Computed values

trigonal Hf3TaAl2C2 (space group No. 156) was studied in optB86b-vdW, where its D(E) averaged from about 0.4 eV below to about 0.4 eV above EF equals 0.334 states/eV per atom.

Within TM, a Ge-on-In substitution (GeIn) in cubic ZnIn2 (space group No. 225) (1/16 substitution) (remark: doubtful) is found to have a D(E) averaged from about 0.4 eV below to about 0.4 eV above EF of 0.324 states/eV per atom.